First-principles data

Compound, Space group, System, Theory, Remark, Defect formation enthalpy ΔHf [eV]
WO3, "P4/nmm, no. 129", "W(i) (q = 0), 32-atom supercell, O-rich conditions", DFT-PBEsol, -, 12.56
delta-WN, -, "v(N) (q = 0), 36-atom supercell, W-rich conditions", r2SCAN+SOC, doubtful: it includes the strain energy of another functional's geometry, -0.48
NbMoSe4, "P-6m2, no. 187", "v(Nb) (q = 0), 24-atom supercell, referenced to the pure elements", SevenNet-l3i5 (machine-learned potential), doubtful: it includes the strain energy of another functional's geometry, 3.83
BiSbTe3, -, "neutral Te vacancy (next to 1 Bi and 2 Sb) in a sheet, 20-atom cell, from the pure elements", PW91, doubtful: it includes the strain energy of another functional's geometry, 1.27
cubic perovskite BaMoO3, -, "v(Mo) (q = 0), 35-atom supercell, referenced to the pure elements", DFT-PBEsol, -, 1.31
Al5PAs3Sb, "R3m, no. 160", "Sb(Al) (q = 0) (site 5 of 5), 70-atom supercell, referenced to the pure elements", DFT-PBEsol, -, 2.36
wurtzite AlP, P63mc, "neutral Al-on-P antisite, 36-atom cell, P-rich", SevenNet-l3i5 (machine-learned potential), -, 4.62
HfWCN, "P3m1, no. 156", "v(N) (q = 0), 36-atom supercell, referenced to the pure elements", PET-OMat-S (machine-learned potential), -, 4.03
NbW2SnS8, "P-6m2, no. 187", "v(S) (q = 0) (site 1 of 4), 36-atom supercell, referenced to the pure elements", MACE-MPA-0 (machine-learned potential), doubtful: it includes the strain energy of another functional's geometry, 3.07
Ti2InN3, P-3m1, "neutral N vacancy (next to 6 Ti), 24-atom cell, from the pure elements", DFT-PBE, doubtful: it includes the strain energy of another functional's geometry, 4.02
WMoTe4, "P-6m2, no. 187", "v(Te) (q = 0) (next to 3 Mo), 24-atom supercell, referenced to the pure elements", SevenNet-l3i5 (machine-learned potential), doubtful: it includes the strain energy of another functional's geometry, 1.95
Ni3PtSi4, Pm, "neutral C interstitial, 32-atom cell, from the pure elements", DFT-r2SCAN, -, 2.82